First-principles data

| formula | space group | case | theory | remark | result | measured |
|---|---|---|---|---|---|---|
| tetragonal Zn3S2Se | I-4m2, tetragonal | ε_biax = -0.5% in the (001) plane | PBEsol | - | lowest q = 0 optical phonon frequency ν_opt (minus sign if imaginary) 70.46 cm-1 | - |
| SnSiO4 | P2 | -1% biaxial strain in the (001) plane | PBEsol | - | strain energy Es 0.719 meV/atom; average in-plane stress (σxx + σyy)/2 (tensile > 0) -0.469 GPa | - |
| β-GaSe | P63/mmc | +3.38% shear strain between [1-100] and [0001] | PBE+D3(BJ) | - | direction-averaged hole mass mh (harmonic mean) 0.215 mₑ; strain energy Es 0.783 meV/atom; shearing stress (τ) 0.295 GPa | unstrained GaSe (hexagonal, P63/mmc): hole mass = 0.2 m_e (along c) |
| GeBiSbTe4 | P2/m | +1% biaxial strain in the (100) plane | PBE | - | cell volume per atom 32 Å³ per atom | - |
| LaNbSe4 | I41/a | -3% biaxial strain in the (001) plane | HSE06@PBE | - | calculated bandgap 1.8 eV | - |
| monoclinic IrCo2 | C2/c, monoclinic | -2.25% (001) biaxial strain, out-of-plane dimension fixed | PBE | doubtful | electronic DOS in a window of about ±0.2 eV centered on the Fermi energy 1.432 states/eV per atom; strain energy Es 22.80 meV/atom | - |
| Hf4Se3S5 | - | free-standing 2D crystal, -1.2% in-plane biaxial strain | HSE06@PBE | - | E_vac − E_VBM 6.2 eV | - |
| hexagonal BaSrV2O6 | P-6m2, hexagonal | fixed BaSrMn2O6 cell | PBEsol | - | magnetic moment per atom 0.1 μ_B/atom | - |
| tetragonal InAlSb2 | P-4m2, tetragonal | ε_biax = +0.5% in the (001) plane | PBEsol | - | strain component in the direction normal to (001) -0.529 % | - |
| CaMgCrO4 | Fmm2 | - | PBEsol | not the ground state; doubtful | electronic DOS in a window of about ±0.4 eV centered on the Fermi energy 0.463 states/eV per atom | - |
| trigonal Ta2GeSn | P3m1, trigonal | - | PET-MAD-S 1.6 (machine-learned potential) | - | lowest q = 0 optical phonon frequency ν_opt (minus sign if imaginary) 96.58 cm-1 | - |
| Sn7Si5 | P3m1 | -2% biaxial strain in the (0001) plane | PET-OMAD-S (machine-learned potential) | - | cell volume per atom 27 Å³ per atom | - |